orthorhombic BaNiPb2 (Cmcm) by r2SCAN => unit-cell edge length a 4.955 angstrom, length of lattice vector b 18.90 angstrom, c-axis length 4.839 angstrom, density 8.946 g/cc, avg. NN distance rNN 2.870 angstrom, minimum first-shell distance around Ba 3.619 angstrom
FeCo5 (Cmmm) by HISS => net magnetic moment μ 2.05 Bohr magnetons per atom
β-Mg2P2O7 by PBEsol => E_onset (α = 10 μm⁻¹) 7.350 eV, reflectivity at 589 nm 6.847 %, RI at 589 nm 1.709, extinction coefficient k at 589 nm 0.000, RI at 193 nm 1.965, extinction coefficient k at 193 nm 0.036; vs measured: Mg2P2O7 (monoclinic, P21/c): refractive index 1.604 (at 589 nm)
orthorhombic SnTe (Pnma), +5.4% [010]/[001] shear strain by HSE06 => computed band gap 0.46 eV; vs measured: unstrained SnTe (NaCl type, Fm-3m): band gap 0.18 eV (300 K)
orthorhombic Cu3Al5 (Pmmm) by r2SCAN => computed band gap 0.00 eV
Mg3WPd12 (P4/mmm) by vdW-DF3-opt1 => computed band gap 0.00 eV
hexagonal InGaO3 (P63/mmc) by HSEsol => computed lowest direct bandgap 3.381 eV; vs measured: InGaO3 (β-Ga2O3 type, C2/m): band gap 3.3 eV (approximate)
cubic ZrCo2Al (Fm-3m) by PBEsol => net magnetic moment μ 0.24 Bohr magnetons per atom; vs measured: saturation moment per atom 0.152 μB (L2_1)